KBa₂SrRu₂O₉ in No. 194, (101̄4) slab by DFT-r2SCAN → specific surface energy 0.65 J/m²
ordered Cs₀.₅Rb₀.₅CO₂ in No. 62 by r2SCAN+rVV10 → average volume per atom 16.8 Å³/atom
NaBiNiTeO₆ in No. 7 by DFT-HSE06 → E_f -1.27 eV per atom
Pd₄Pt₂SnSi₂ in No. 6 by DFT-r2SCAN → K0 184 GPa
NaIn₂SbN₄ in No. 31, (230) slab by r2SCAN+rVV10 → specific surface energy 1.40 J/m²
GdTiTaO6 in Pna21, elements: metals by DFT-r2SCAN → minimum swap energy ΔE_swap over pairs of unlike atoms 0.16 eV
Li₂CuI₃ in No. 36, (110) slab by r2SCAN+rVV10 → specific surface energy 0.22 J/m²
LaYCoAlO₆ in No. 4 by DFT-r2SCAN → net magnetization 0.00 μB/atom
Li2PbTeO6 in R3 by r2SCAN+rVV10 → net magnetization 0.00 μB/atom
TlNbO₃ in No. 1, (110) slab by DFT-r2SCAN → specific surface energy 0.61 J/m²
Ti3PtC2 in P63/mmc by DFT-r2SCAN → D_calc 8.27 g/cm^3, energy relative to competing phases 36 meV per atom, cohesion energy 6.78 eV per atom, N(EF) 0.58 per eV per atom
Ni₃Si₂ in No. 63, He at an interstitial site (Heᵢ) by DFT-r2SCAN → binding energy of a single interstitial He atom -2.44 eV, relaxation volume of one He interstitial 4.5 Å^3, net spin moment change of the simulation cell after inserting one helium atom 0.00 μ_B
Sc₅Hg₂B₈ in No. 164 by DFT-r2SCAN → mean surface energy of the equilibrium morphology 1.34 J/m², fraction of the Wulff shape covered by the predominant {hkl} family 55 %, flatness of the equilibrium crystal habit 2.58, elongation of the Wulff shape 1, particle sphericity from the Wulff construction 0.79, E_form (5 nm NP) -0.608 eV per atom
PaRu₃ in No. 221 by DFT-r2SCAN → K0 235 GPa
CeHf₆O₉N₃ in No. 1 by DFT-r2SCAN → average volume per atom 12.6 Å³/atom
CdZnO2 in Pna21 by an optimally tuned hybrid (PBE-based) → tuned percentage of short-range HF exchange 23.9 %, Wannier spread Ω of the orbital used for tuning 1.67 Å²
alpha-NaFeO2-type SrHfN₂ by DFT-HSE06 → net magnetization 0.00 μB/atom
Tc4GeAs6Te in Pm by DFT (LDA) → net magnetization 0.00 μB/atom
PrClF₂ in No. 164 by r2SCAN+rVV10 → D_calc 4.92 g/cm^3, energy relative to competing phases 8 meV per atom
CaGd₄Bi₄O₁₃ in No. 12 by DFT-HSE06 → calculated Eg^dir 1.83 eV
BeGa₂SnP₄ in No. 82 by DFT-r2SCAN → net magnetization 0.00 μB/atom
ScZr₂Ti₂N₄ in No. 12 by DFT-r2SCAN → net magnetization 0.00 μB/atom
Sc5Zr2Ta3Os10 in I4/mmm, species: O2 by DFT-r2SCAN → exothermicity of the O₂ uptake reaction 11.81 eV per molecule, O₂ mass uptake (step 1) 0.7 %
CuTaO₃ in No. 12 by DFT-r2SCAN → K0 82 GPa